{"compound": "Ag (111) on Pb (100)", "method": "r²SCAN+rVV10", "separation work [J m⁻²]": 1.51, "shortest interatomic distance across the interface [Å]": 2.89, "work function of Ag minus that of Pb [eV]": 0.649}